Simulation summary

r²SCAN predicts that an O atom (bonded to 1 In and 3 Zn; 3.84 Å from the defect) at interstitial H (charge +1; as a hydroxyl; nearest metals Zn at 2.4 Å, Zn at 2.4 Å, Zn at 2.6 Å, In at 2.6 Å and In at 2.9 Å) in amorphous In-Zn-O with In:Zn = 1:3 (remark: not checked against measurements; a learned potential made the glass; without the cell's charged background, about 0.2 eV higher per unit of positive charge; with the core hole its sign may differ) has an initial-state O 1s binding-energy shift (relative to its element's mean in the defect-free film) of 0.41 eV and an initial-state O 1s binding-energy shift (relative to the same atom without the defect) of -0.03 eV.

r²SCAN gives interstitial H (charge -1) in amorphous Ga-Zn-O with Ga:Zn = 1:5 (remark: not checked against measurements; a learned potential made the glass; without the cell's charged background, about 0.2 eV higher per unit of positive charge; with the core hole its sign may differ; some sites include a lasting rearrangement of the glass; most sites probably have a lower form) an initial-state O 1s binding-energy shift (averaged over the O within 4 Å of the defect, relative to the same atoms without it, mean over 27 sites) of -0.12 eV, an initial-state O 1s binding-energy shift (averaged over the O within 4 Å of the defect, relative to the same atoms without it, lowest of 27 sites) of -0.30 eV and an initial-state O 1s binding-energy shift (averaged over the O within 4 Å of the defect, relative to the same atoms without it, highest of 27 sites) of 0.09 eV.

r²SCAN predicts that an O atom (bonded to 2 In and 1 Ga; 3.53 Å from the defect) at an O vacancy holding one H (charge -1; as H on metal; the missing O was bonded to 3 In and 1 Zn; nearest metals Zn at 2.1 Å, In at 2.3 Å, In at 2.5 Å, In at 2.5 Å and In at 2.8 Å) in amorphous InGaZnO4 of low density (5.53 g/cm³) (remark: not checked against measurements; a learned potential made the glass; it may ionize in a larger cell; metals trap two of the electrons, and in HSE06 such forms are almost never as stable as charge +1; without the cell's charged background, about 0.2 eV higher per unit of positive charge; with the core hole its sign may differ) has an initial-state O 1s binding-energy shift (relative to its element's mean in the defect-free film) of -0.16 eV and an initial-state O 1s binding-energy shift (relative to the same atom without the defect) of -0.13 eV.

r²SCAN gives an O atom (bonded to 1 In, 1 Ga and 2 Zn; 3.21 Å from the defect) at an O vacancy (charge 0; the missing O was bonded to 2 In and 2 Zn; nearest metals Zn at 1.6 Å, Zn at 1.7 Å, In at 2.0 Å, In at 2.3 Å and Ga at 3.3 Å) in amorphous In-Ga-Zn-O (In:Ga:Zn = 5:1:3) (remark: not checked against measurements; a learned potential made the glass; the structure isn't a minimum in HSE06; with the core hole its sign may differ) an initial-state O 1s binding-energy shift (relative to its element's mean in the defect-free film) of 0.73 eV and an initial-state O 1s binding-energy shift (relative to the same atom without the defect) of 0.11 eV.